Simulation summary

- ZrRhNiCu (Pmmm): r²SCAN D_calc 9.371 g/cm3, mean nearest-neighbor separation 2.656 Å, a 3.610 Å, lattice parameter b 3.897 Å, lattice parameter c 3.986 Å, ⟨dNN⟩ (Zr site, 12-fold coordination) 2.710 Å
- Hf3TiCN2 (No. 107): r²SCAN D_calc 11.39 g/cm3, mean nearest-neighbor separation 2.189 Å, a 4.471 Å, lattice parameter c 9.094 Å, ⟨dNN⟩ (Ti site, 5-fold coordination) 2.212 Å
- Ca2GeO4 (Ama2): r²SCAN D_calc 3.857 g/cm3, mean nearest-neighbor separation 1.898 Å, a 7.644 Å, lattice parameter b 8.578 Å, lattice parameter c 5.693 Å [measured: Ca2GeO4 (α): density 3.62 g/cm³]
- InGa3Al2N6 (indium gallium aluminum nitride) (No. 8): HSE06 D_calc 5.477 g/cm3, mean nearest-neighbor separation 1.926 Å, a 16.68 Å, lattice parameter b 3.202 Å, lattice parameter c 5.565 Å, interaxial angle β in the conventional cell 109.5 deg
- HfV2MoO6 (R3): r²SCAN (remark: doubtful) D_calc 7.024 g/cm3, mean nearest-neighbor separation 2.031 Å
- Ga4PAs2Sb (No. 160): PBEsol D_calc 5.149 g/cm3, mean nearest-neighbor separation 2.440 Å, a 4.047 Å, lattice parameter c 39.67 Å, ⟨dNN⟩ (Ga site, 4-fold coordination) 2.481 Å
- Al4TiSnO10 (aluminum titanium tin oxide) (No. 38): HSE06 D_calc 4.295 g/cm3, mean nearest-neighbor separation 1.860 Å, a 9.864 Å, lattice parameter b 3.608 Å, lattice parameter c 9.442 Å, ⟨dNN⟩ (Sn site, 6-fold coordination) 2.053 Å
- TaSi (I41md): r²SCAN D_calc 10.26 g/cm3, mean nearest-neighbor separation 2.571 Å, a 3.397 Å, lattice parameter c 11.73 Å, ⟨dNN⟩ (Si site, 6-fold coordination) 2.592 Å
- Ba3Be3AsP2H3 (No. 146): r²SCAN D_calc 4.504 g/cm3, mean nearest-neighbor separation 1.934 Å, a 7.025 Å, lattice parameter c 14.98 Å, P–neighbour distance averaged over the 3 closest atoms 2.340 Å, As–neighbour distance averaged over the 3 closest atoms 2.447 Å
- Fe2Al3Ga intermetallic (No. 5): r²SCAN D_calc 5.784 g/cm3, mean nearest-neighbor separation 2.483 Å, a 4.584 Å, lattice parameter b 7.735 Å, lattice parameter c 4.819 Å, interaxial angle β in the conventional cell 118.1 deg
- Nb3Rh intermetallic (No. 225): r²SCAN D_calc 9.478 g/cm3, mean nearest-neighbor separation 2.790 Å, a 6.443 Å, ⟨dNN⟩ (Rh site, 8-fold coordination) 2.790 Å
- Sr4P2HBr (No. 166): r²SCAN D_calc 3.506 g/cm3, mean nearest-neighbor separation 3.039 Å, a 4.435 Å, lattice parameter c 41.15 Å, ⟨dNN⟩ (P site, 6-fold coordination) 2.991 Å
- Ba2SnS4 (barium tin sulfide) (No. 11): r²SCAN D_calc 4.114 g/cm3, mean nearest-neighbor separation 2.609 Å, a 7.173 Å, lattice parameter b 7.017 Å, lattice parameter c 8.823 Å, interaxial angle β in the conventional cell 108.5 deg [measured: Ba2SnS4 (α, modified β-K2SO4 type, P21/c): density 4.09 g/cm³]
- Pd5Ge2Si3 (No. 123): r²SCAN D_calc 8.454 g/cm3, mean nearest-neighbor separation 2.608 Å, a 2.960 Å, lattice parameter c 17.08 Å, average distance from the Pd site to its first coordination shell 2.873 Å
- Cd2Sn2BiAs3 (C2): PBEsol D_calc 6.200 g/cm3, mean nearest-neighbor separation 2.659 Å, a 13.77 Å, lattice parameter b 6.190 Å, lattice parameter c 6.305 Å, interaxial angle β in the conventional cell 116.7 deg
- W5TaAl2 intermetallic (No. 115): r²SCAN D_calc 15.32 g/cm3, mean nearest-neighbor separation 2.571 Å, a 5.005 Å, lattice parameter c 4.993 Å, ⟨dNN⟩ (Ta site, 14-fold coordination) 2.908 Å
- HgGeCl6 (R-3): r²SCAN D_calc 4.240 g/cm3, mean nearest-neighbor separation 2.364 Å, a 6.223 Å, lattice parameter c 17.02 Å, ⟨dNN⟩ (Ge site, 6-fold coordination) 2.316 Å
- Bi2ScInO (bismuth scandium indium oxide) (No. 123): r²SCAN D_calc 8.354 g/cm3, mean nearest-neighbor separation 2.566 Å, a 5.384 Å, lattice parameter c 4.072 Å, ⟨dNN⟩ (Bi site, 2-fold coordination) 2.692 Å
- HgPbF6 (mercury lead fluoride) (No. 148): PBEsol D_calc 6.493 g/cm3, mean nearest-neighbor separation 2.115 Å, a 5.468 Å, lattice parameter c 15.46 Å, ⟨dNN⟩ (Pb site, 6-fold coordination) 2.091 Å
- CsCaBN2 (No. 119): HSE06 D_calc 2.843 g/cm3, mean nearest-neighbor separation 1.907 Å, a 5.111 Å, lattice parameter c 9.472 Å, ⟨dNN⟩ (Cs site, 4-fold coordination) 2.753 Å
- InGa5P3Bi3 (No. 156): r²SCAN D_calc 6.123 g/cm3, mean nearest-neighbor separation 2.507 Å, a 4.195 Å, lattice parameter c 21.06 Å, ⟨dNN⟩ (Bi site, 4-fold coordination) 2.716 Å
- Sc6NiRu2Ir3 intermetallic (No. 12): r²SCAN D_calc 9.398 g/cm3, mean nearest-neighbor separation 2.760 Å, a 9.022 Å, lattice parameter b 6.418 Å, lattice parameter c 7.128 Å, interaxial angle β in the conventional cell 108.6 deg
- GaIn6Sb2As5 (No. 160): r²SCAN D_calc 5.521 g/cm3, mean nearest-neighbor separation 2.649 Å, a 4.369 Å, lattice parameter c 75.14 Å, ⟨dNN⟩ (Sb site, 4-fold coordination) 2.752 Å
- VTi2SiC4 (No. 156): r²SCAN D_calc 3.876 g/cm3, mean nearest-neighbor separation 1.943 Å, a 3.238 Å, lattice parameter c 10.51 Å, ⟨dNN⟩ (V site, 4-fold coordination) 1.960 Å
- LiHfRhPb intermetallic (No. 216): r²SCAN D_calc 12.03 g/cm3, mean nearest-neighbor separation 2.811 Å, a 6.492 Å, ⟨dNN⟩ (Hf site, 8-fold coordination) 2.811 Å
- La2RuSe (R-3m): r²SCAN D_calc 6.858 g/cm3, mean nearest-neighbor separation 2.970 Å, a 4.225 Å, lattice parameter c 21.52 Å, ⟨dNN⟩ (Ru site, 6-fold coordination) 2.909 Å
- Zr2WMo3N6 (P312): r²SCAN D_calc 9.564 g/cm3, mean nearest-neighbor separation 2.198 Å, a 5.057 Å, lattice parameter c 5.787 Å, ⟨dNN⟩ (W site, 6-fold coordination) 2.177 Å
- Mo4Al3 intermetallic (No. 139): r²SCAN D_calc 7.207 g/cm3, mean nearest-neighbor separation 2.691 Å, a 3.233 Å, lattice parameter c 20.49 Å, ⟨dNN⟩ (Mo site, 9-fold coordination) 2.718 Å
- W3Ag (Cmmm): r²SCAN D_calc 16.86 g/cm3, mean nearest-neighbor separation 2.727 Å, a 3.190 Å, lattice parameter b 4.427 Å, lattice parameter c 9.201 Å, average distance from the W site to its first coordination shell 2.898 Å
- Ni3PdIn4 intermetallic (No. 229): r²SCAN D_calc 9.724 g/cm3, mean nearest-neighbor separation 2.740 Å, a 6.328 Å, Pd–neighbour distance averaged over the 8 closest atoms 2.740 Å, Ni–neighbour distance averaged over the 8 closest atoms 2.740 Å
- Ti3TaMoAl intermetallic (No. 139): r²SCAN D_calc 7.498 g/cm3, mean nearest-neighbor separation 2.751 Å, a 4.618 Å, lattice parameter c 18.59 Å, ⟨dNN⟩ (Ta site, 14-fold coordination) 2.959 Å
- fcc zinc: r²SCAN D_calc 7.603 g/cm3, mean nearest-neighbor separation 2.723 Å, a 3.851 Å, min. NN distance for Zn 2.723 Å [measured: Zn (P63/mmc): density 7.133 g/cm³ (at STP)]